a-Si₃N₄ with 4.3 NH₂/nm² and 4.3 NH/nm², reaction N-H* + Hf(NMe2)4 → N-Hf(NMe2)3* + HNMe2 (Hf(NMe2)4 = tetrakis(dimethylamido)hafnium) at a full inhibitor layer of HCOOH (bound by HCOOH + NH2* → CHO2* + NH3; 4.3 per nm²), 1.16 nm² cell, gas at 10 Pa; transition-state theory on rev-vdW-DF2//r2SCAN+rVV10 (remark: not checked against measurements; an unconfirmed saddle; its edge-sharing tetrahedra may be unusually reactive; one patch of a glass that a learned potential made; the slab has a lower form; with estimated vibrations); Arrhenius Ea of the reaction from the adsorbed state at 250 °C: 0.69 eV; log10 of the first-order rate constant for reaction of the adsorbed species, in s⁻¹, at 250 °C: 6.4; log10 kr (reverse reaction, kr in s⁻¹) at 250 °C: 8.0; log10 of the reaction probability per surface collision at 250 °C: -7.0
the gas-phase reaction InCl3(NH2Me) → InCl3 + MeNH2; a collision-limit estimate on ωB97M-V//PBE0-D3(BJ) (remark: not checked against measurements); log10 of an upper bound on the high-pressure rate constant in s⁻¹ at 200 °C: 2.8; log10 of an upper bound on the high-pressure rate constant in s⁻¹ at 300 °C: 5.4; log10 of an upper bound on the high-pressure rate constant in s⁻¹ at 400 °C: 7.3
free-standing fluorite (Fm-3m) CeO₂(100) slab with 6 cation layers, with 3 H2O taken up on each face per 29 Å² cell; r2SCAN+rVV10 (remark: not checked against measurements; some molecules are loosely bound and turn easily; sensitive to the arrangement of H); absolute electrostatic potential energy difference between the vacuum regions on either side of the slab: 0.28 eV; ΔIP vs. bare film (bulk VBM reference, mean of both surfaces): -0.70 eV
gas-phase dissociative electron attachment e⁻ + BMeBr2 → BBr2⁻ + CH3; CCSD(T)//ωB97X-D3(BJ) (remark: not checked against measurements); thermodynamic threshold energy at 0 K: 2.72 eV
TiSi₂ (titanium disilicide) (space group Fddd), platinum atom occupying a titanium lattice site, with a the shortest axis and c the longest; LAK + defect scattering theory (remark: not checked against measurements); direction-averaged residual resistivity per atomic percent in the dilute limit: 37.3 μΩ cm per at.%
gas-phase dissociation Sn(iPr)(NMe2)3⁻ → Sn(iPr)(NMe2)2 + NMe2⁻; ωB97M-V//ωB97X-D3(BJ) (remark: not checked against measurements); dissociation energy at 0 K: 2.09 eV
HfF₄(100) carrying one additional HfF₄ formula unit, ligand transfer F* + SiCl2(CH3)2 → Cl* + SiFCl(CH3)2, which hands Cl to the added Hf atom (originally bonded to 6 F), 1.52 nm² cell; ωB97M-V//r2SCAN+rVV10 (remark: r2SCAN+rVV10 missed its lab check on barriers); activation energy from the adsorbed state: 0.64 eV; ΔETS (relative to the separated reactants): -0.05 eV; barrier for the reverse step, starting from the adsorbed products: 0.99 eV; overall barrier including desorption (largest rise from any state to a later one): 0.83 eV
Al₃O₃N (amorphous), reaction Al-O + H2O → Al-OH + H-O of one molecule with one Al-O bond, at one 1.72 Å bond picked as typical, with the attacked Al bonded to 3 O and 1 N, and the leaving O to 3 Al at angles of 109° and 144° to the bond; PBE0-D3(BJ) on r2SCAN+rVV10 geometries (remark: not checked against measurements; a learned potential made the glass; other bonds change too; the search is unsure in glasses with a metal; includes a lasting rearrangement of the glass); energy of the molecular precursor state relative to the gas-phase molecule plus the empty glass: 1.11 eV
Me-amd overlayer on the Ru(10-15) surface, 1.35 nm² cell, Me-amd: N,N'-dimethylacetamidinate; rev-vdW-DF2 (remark: a forced packing, past saturation); work function at a coverage of 4.4 per nm²: 2.30 eV; mean Bader charge per adsorbate at 4.4 per nm²: -0.49 e; work function at a coverage of 5.2 per nm²: 2.69 eV; mean Bader charge per adsorbate at 5.2 per nm²: -0.48 e
gas-phase dissociative electron attachment e⁻ + SnH2(NMe2) → SnH(NMe2) + H⁻; B2GP-PLYP-D3(BJ)//ωB97X-D3(BJ) (remark: not checked against measurements); thermodynamic threshold energy at 0 K: 0.84 eV
4H-silicon carbide, copper atom occupying a silicon lattice site, on the 2b site with 4 C neighbours at a mean 1.89 Å; DD-RSH-CAM (remark: this method missed its lab check on levels); free-to-bound emission linewidth at 300 K (hole capture in charge state -2): 0.41 eV
non-crystalline SiO₂ with 4.1 surface OH groups per square nanometer, reaction O-H* + Ti(NMe2)4 → O-Ti(NMe2)3* + HNMe2 (Ti(NMe2)4 = tetrakis(dimethylamido)titanium) at a full inhibitor layer of acetic acid (bound by AcOH + OH* → C2H3O2* + H2O; 3.4 per nm²), less one molecule per cell,, 1.45 nm² cell, gas at 10 Pa; transition-state theory on ωB97M-V//r2SCAN+rVV10 (remark: not checked against measurements; one patch of a glass that a learned potential made; the separated products may be too high; the slab has a lower form; with estimated vibrations); kB T² d ln k_des/dT for the gaseous product at 250 °C: 0.66 eV; log10 of the desorption rate constant of the gaseous product in s⁻¹ at 250 °C: 12.4
N on O's site in amorphous InGaZnO4 (cooled at 3 K/ps), at an O site originally bonded to Ga at 1.85 Å, Zn at 2.03 Å, Zn at 2.07 Å, Zn at 2.09 Å; r2SCAN (remark: a learned potential made the glass; not checked against measurements, and a related check on crystals missed; a single hole may be bound too weakly; one site in one model; includes a lasting rearrangement of the glass); effective electron correlation energy (U): -0.26 eV
single Al adatom on free-standing pristine monolayer 1H-WSe₂ under 6% biaxial tensile strain; RPBE on r2SCAN+rVV10 geometries (remark: the same calculation in r2SCAN+rVV10 missed its lab check); binding energy at the most stable site, relative to the free atom (positive = bound): 1.63 eV; energy at the penetration transition state, referenced to the free atom: 0.11 eV
hafnon (hafnium silicate), silicon-site vacancy, charge -2, spin 1, about C2 symmetry, nucleus: Si with 4 O at 1.62 to 1.63 Å, 3.4 Å from the atom with the most spin, mean of 2 alike; HSE06 (remark: this charge is never the stable one); net unpaired spin inside the atomic Voronoi polyhedron: 0.000 electrons
Mo3Si (space group Pm-3n), Ge on Mo's site; r2SCAN; Ω_rel (supercell size: 216 sites): 1.5 Å³; separation between the defect atom and its nearest Mo neighbour: 2.40 Å; net atomic charge of the Ge defect atom from Bader analysis: -0.12 e